[PBEsol ΔSCF on r²SCAN+rVV10 geometries] monoclinic HfO2(-111) hydroxylated to 2.3 bridged and 2.3 terminal OH groups/nm², Hf atom (in C8H20HfN2; bonded to 2 N, and to 4 O of the surface) of the adsorbed product of the step O-H* + O-Hf(NEt2)3* → (O)2Hf(NEt2)2* + HNEt2 (earlier: Hf(NEt2)4 binds at O-H and loses NEt2 as HNEt2), adsorbed at an areal density of 0.76/nm² (remark: not checked against measurements; the product may have lower forms; less sure for a transition metal in a compound): core-level Hf 4f7/2 binding-energy shift (relative to Hf bonded to 4 N in gaseous Hf(NEt2)4) = 0.27 eV